Sr4CaCdN2Bi2 [P4/mmm] was studied in r²SCAN, where its bulk modulus K equals 53 GPa. HfAu2Al [P63/mmc] was studied in HISS, where its computed band gap equals 0.0 eV. Within GGA-PBEsol, a neutral nickel-on-platinum antisite defect (site 2 of 2) in MnFePt2Ni12 [P4/mmm] (simulation box of 32 atoms) is found to have a density of states within about 0.4 eV of the Fermi energy of 1.314 states/eV per atom, a net spin magnetization integrated over the cell of 28.74 μ_B and a maximum local spin moment of 3.300 μ_B. Nickel-site silver in MgNi2Sb [Fm-3m] (site fraction 1/16) was studied in mTASK, where its density of states within about 0.4 eV of the Fermi energy equals 0.388 states/eV per atom. Within GGA-PBEsol, a neutral fluorine-site vacancy in PdF3 [R-3c] (in the palladium-rich limit, using a cell of 32 atoms) is found to have a ΔEf of 0.9 eV. A slab cut parallel to the (001) plane of SrPd5Bi2 (thickness t ≈ 12 Å (ordered-cell indices), Pb substitution at the outermost Bi sites) was studied in r²SCAN, where its work function Φ equals 4.1 eV. A neutral H interstitial in BaCuSi2O6 [I4/mmm] (40-atom cell) was studied in PBEsol+DMFT, where its highest long-lived on-site d-electron moment in the paramagnetic (PM) phase equals 0.897 μ_B and its largest unscreened (instantaneous) d-shell local moment equals 1.044 μ_B. Within HSE, MgHgZn2Se4 [Cm] is found to have a computed largest Eg near the Fermi energy of 1.701 eV and a computed highest occupied to lowest unoccupied eigenvalue gap of 1.701 eV. Sc3Si [Pnma] was studied in HSE, where its density of states within about 0.4 eV of the Fermi energy equals 0.777 states/eV per atom. Within vdW-DF2, Pb4SSeTe2 [Pm] is found to have a computed largest Eg near the Fermi energy of 0.334 eV and a computed highest occupied to lowest unoccupied eigenvalue gap of 0.334 eV. Niobium-site cobalt in Nb2O5 [C2/m] (dopant: Co, 25%) was studied in SCAN0, where its net spin magnetization integrated over the cell equals 2 μ_B and its maximum local spin moment equals 1.267 μ_B. Within MACE-MPA-0 (machine-learned potential), the (0001) facet of PtNi2Cu3 [R-3m] (12.5 Å thin film) is found to have a specific surface energy of 1.2 J/m2. Within HSE, Zr4CoPt [P4/mcc] is found to have a density of states within about 0.4 eV of the Fermi energy of 0.843 states/eV per atom. Within HSE, the (100) facet of Mg2LaPt2 [I4/mmm] (8.1 Å thin film) (remark: doubtful) is found to have a density of states within about 0.2 eV of the Fermi energy of 0.374 states/eV per atom. Within r²SCAN, the (110) facet of ZnGa4Al5 [P2/m] (6.1 Å thin film) is found to have a work function Φ of 4.4 eV. Within r²SCAN, the (100) facet of Zr2Co2Sn [Cmmm] (7.7 Å thin film) is found to have a work function Φ of 3.9 eV. Within r²SCAN, a neutral aluminum-on-copper antisite defect in LiCuAl2Se4 [I-4] (pure-element reservoirs, 64-atom supercell) is found to have a ΔEf of 2.5 eV. Within HSEsol, the (100) facet of Hf2Ti4In3 [C2/m] (6.9 Å thin film) is found to have a density of states within about 0.2 eV of the Fermi energy of 0.568 states/eV per atom. Within GGA-PBEsol, the (11-20) facet of PdAu3Sn6 [P3m1] (9.0 Å thin film) (remark: doubtful) is found to have a density of states within about 0.2 eV of the Fermi energy of 0.344 states/eV per atom. Zr2S3Se [Pmn21] was studied in mBEEF, where its me* equals 0.77 m₀. Ruthenium-site palladium (14-fold site) in Ru2PtNiAl4 [P4mm] (site fraction 1/8) was studied in HSE (remark: doubtful), where its ΔE_sub equals -0.5 eV. Within LDA, selenium-site antimony (next to 3 Mg and 1 Zn) in Mg2CdZn2Se5 [Imm2] (dopant: Sb, 10%) (remark: doubtful) is found to have a net spin magnetization integrated over the cell of 0.317 μ_B and a maximum local spin moment of 0.066 μ_B. Within r²SCAN+rVV10, mercury-site chromium in stannite Cu2HgSnTe4 (site fraction 1/4) is found to have a ΔE_sub of 0.2 eV. Sc8InS4 [I4/m] was studied in PET-OMat-S (machine-learned potential), where its mean atomic volume equals 21 Å^3/atom.